Computed values

According to WC, Pd2AgSn [P4/mmm] has a density of states within about 0.2 eV of the Fermi level of 0.617 states/eV per atom.
According to DFT (PBEsol), Sc4Ag2MgAl [R-3m] (+1.5% uniaxial strain along [11-20]) has a density of states within about 0.2 eV of the Fermi level of 1.068 states/eV per atom, an energy relative to the unstrained cell of 1.187 meV/atom and a uniaxial stress, positive in tension of 1.288 GPa.
At the HSE12 level, Pd8Ge [I4/mmm] shows a density of states within about 0.2 eV of the Fermi level of 0.606 states/eV per atom.
According to rev-vdW-DF2, IrGe [P213] has a density of states within about 0.2 eV of the Fermi level of 0.185 states/eV per atom.